Sn2Zn4Ca3 (space group C2/m) by DFT (r2SCAN) => interband contribution to ε_2 at 3 eV 9.2, interband contribution to ε_2 at 5 eV 5.5
SnAu2AgTe4 (space group I-42m) by r2SCAN+rVV10 => interband contribution to ε_2 at 0.5 eV 2.8, interband contribution to ε_2 at 0.75 eV 6.9, interband contribution to ε_2 at 1 eV 14, interband contribution to ε_2 at 1.25 eV 9.9, interband contribution to ε_2 at 1.5 eV 8.3, interband contribution to ε_2 at 2 eV 5.0